Calculated properties

Crystal & Symmetry & System & Theory & Remark & Result & measured \\
\hline
Cd$_{2}$HgZnS$_{4}$ & Pmm2 & neutral mercury antisite on the zinc site, 32-atom simulation cell & DFT (LDA) & - & theoretical width of the largest electronic gap close to E$_{F}$ 0.388 eV; theoretical energy separation between the highest filled and lowest empty states 0.388 eV & - \\
CaMg$_{2}$AsBi & P3m1 & - & DD-r2SCANH & - & theoretical width of the largest electronic gap close to E$_{F}$ 1.602 eV; theoretical energy separation between the highest filled and lowest empty states 1.602 eV & - \\
ordered K$_{0.4}$Li$_{0.6}$I & C2/m & substitutional zinc on the lithium site (4-fold site), 1/9 substitution & rMS-RPBEl & - & theoretical width of the largest electronic gap close to E$_{F}$ 2.285 eV; theoretical energy separation between the highest filled and lowest empty states 0.697 eV & - \\
ZnO & P3m1 & neutral vacancy on the zinc sublattice (site 1 of 6), 36-atom simulation cell & hybrid DFT (HSE06) & doubtful: the moment doesn't fit the electron count, so bands are partly filled on this k-mesh & theoretical width of the largest electronic gap close to E$_{F}$ 1.746 eV; theoretical energy separation between the highest filled and lowest empty states 0.000 eV; net spin magnetic moment per cell 1.012 μB; maximum local spin moment 0.366 μB & undoped ZnO (phase not stated): band gap 3.4 eV (Zn-excess phosphor) \\
ordered AlP$_{0.5}$As$_{0.5}$ & Pca2$_{1}$ & - & DFT-PBEsol & - & theoretical width of the largest electronic gap close to E$_{F}$ 0.688 eV; theoretical energy separation between the highest filled and lowest empty states 0.688 eV & - \\
distorted-rutile NbO$_{2}$ & I4$_{1}$/a & neutral vacancy on the oxygen sublattice (site 2 of 4), 48-atom simulation cell & hybrid DFT (HSE06) & - & theoretical width of the largest electronic gap close to E$_{F}$ 0.938 eV; theoretical energy separation between the highest filled and lowest empty states 0.938 eV & undoped NbO2 (I41/a): band gap 0.88 eV \\
GaN & P4$_{2}$/mnm & neutral vacancy on the gallium sublattice, 32-atom simulation cell & hybrid DFT (HSE06) & - & theoretical width of the largest electronic gap close to E$_{F}$ 1.193 eV; theoretical energy separation between the highest filled and lowest empty states 0.727 eV; net spin magnetic moment per cell 3 μB; maximum local spin moment 0.612 μB & undoped GaN (2H, P63mc): band gap 3.39 eV (300 K) \\
GaAl$_{5}$N$_{6}$ & P3m1 & - & HSEsol & - & theoretical width of the largest electronic gap close to E$_{F}$ 4.827 eV; theoretical energy separation between the highest filled and lowest empty states 4.827 eV & - \\
MnCrAlO4 & Imma & neutral Al vacancy, 28-atom cell & hybrid DFT (HSE06) & - & theoretical width of the largest electronic gap close to E$_{F}$ 1.845 eV; theoretical energy separation between the highest filled and lowest empty states 0.323 eV; net spin magnetic moment per cell 11 μB; maximum local spin moment 4.200 μB & - \\
wurtz-stannite Cu$_{2}$HgSiS$_{4}$ & - & substitutional lead on the mercury site, 1/4 substitution & hybrid DFT (HSE06) & - & theoretical width of the largest electronic gap close to E$_{F}$ 1.794 eV; theoretical energy separation between the highest filled and lowest empty states 1.794 eV & - \\
Cs3RhF6 & R-3 & K substituting for Cs (site 1 of 2), 1 in 9 & DFT (r2SCAN) & doubtful: it relaxed to a cell whose proportions differ from the given one's by over 8% & theoretical width of the largest electronic gap close to E$_{F}$ 2.716 eV; theoretical energy separation between the highest filled and lowest empty states 2.716 eV & - \\
RbMgRhCl$_{6}$ & P312 & substitutional fluorine on the chlorine site, 1/18 substitution & hybrid DFT (HSE06) & - & theoretical width of the largest electronic gap close to E$_{F}$ 3.621 eV; theoretical energy separation between the highest filled and lowest empty states 3.621 eV & - \\
BaAu$_{2}$SiS$_{3}$Se & P1 & substitutional phosphorus on the sulfur site (site 3 of 3), 16.7% P doping & hybrid DFT (HSE06) & - & theoretical width of the largest electronic gap close to E$_{F}$ 1.191 eV; theoretical energy separation between the highest filled and lowest empty states 0.000 eV & - \\
In$_{3}$P$_{2}$As & P1 & substitutional silicon on the phosphorus site (site 1 of 3), 1/12 substitution & optB88-vdW & - & theoretical width of the largest electronic gap close to E$_{F}$ 0.208 eV; theoretical energy separation between the highest filled and lowest empty states 0.000 eV & - \\
AgNCO & P2$_{1}$/m & - & r2SCAN+D3(BJ)-ATM & - & theoretical width of the largest electronic gap close to E$_{F}$ 3.368 eV; theoretical energy separation between the highest filled and lowest empty states 3.368 eV & - \\
In$_{3}$GaAs$_{2}$Sb$_{2}$ & C2 & - & hybrid DFT (HSE06) & - & theoretical width of the largest electronic gap close to E$_{F}$ 0.376 eV; theoretical energy separation between the highest filled and lowest empty states 0.376 eV & - \\